DFT results

compound; space group; system; method; remark; result
Fe7Co; P4/mmm; -; PBEsol+SOC; -; "density of electronic states g(E) within roughly 0.4 eV on either side of the Fermi level 0.866 states/eV per atom; largest atomic spin magnetic moment 2.358 μB; max. abs. orbital moment on a single atom 0.073 μB"
tetragonal YZn2Ga2; I4/mmm, No. 139; substitutional lanthanum impurity at the yttrium site (La_{Y}), 11.1% La; HSE06; doubtful: differences from other cells or methods may come from unequal k-meshes, smearings or other settings; density of electronic states g(E) within roughly 0.4 eV on either side of the Fermi level 0.227 states/eV per atom
triclinic YNi3Cu9; P-1, No. 2; substitutional palladium impurity at the nickel site (Pd_{Ni}) (next to 8 Cu and 2 Ni), 1 in 6; BEEF-vdW; -; density of electronic states g(E) within roughly 0.4 eV on either side of the Fermi level 0.486 states/eV per atom
Sc2Ge3S3Te3; R3m; Mg substituting for Sc (3-fold site), 1 in 6; rVV10; -; density of electronic states g(E) within roughly 0.4 eV on either side of the Fermi level 0.166 states/eV per atom
La3Co2Sn7; P2/m; -; HSE06; -; density of electronic states g(E) within roughly 0.4 eV on either side of the Fermi level 0.476 states/eV per atom
tetragonal Co2ZrSi2; I4/mmm, No. 139; substitutional cadmium impurity at the cobalt site (Cd_{Co}), 10% Cd; OFR2; -; density of electronic states g(E) within roughly 0.4 eV on either side of the Fermi level 0.613 states/eV per atom
α-MoB2; P6/mmm; Zr substituting for Mo, 1 in 18; mTASK; -; density of electronic states g(E) within roughly 0.4 eV on either side of the Fermi level 0.427 states/eV per atom
tetragonal SrCuSi3; I4mm, No. 107; neutral copper monovacancy (V_{Cu}), 25-atom cell; r2SCAN+D3(BJ)-ATM; -; density of electronic states g(E) within roughly 0.4 eV on either side of the Fermi level 0.252 states/eV per atom
Y5Al3C4; P4/mbm; -; BLYP; -; density of electronic states g(E) within roughly 0.4 eV on either side of the Fermi level 0.329 states/eV per atom
HgSbP; P3m1; S substituting for Sb, 1 in 9; HSE06; -; density of electronic states g(E) within roughly 0.4 eV on either side of the Fermi level 0.283 states/eV per atom
D022 NbAl3; -; -; PBEsol; -; density of electronic states g(E) within roughly 0.4 eV on either side of the Fermi level 0.172 states/eV per atom
orthorhombic Co3NiSi2; Pmn21, No. 31; -; HSE06; -; "density of electronic states g(E) within roughly 0.4 eV on either side of the Fermi level 0.246 states/eV per atom; spin polarization around the Fermi energy -3.52 %; largest atomic spin magnetic moment 1.600 μB"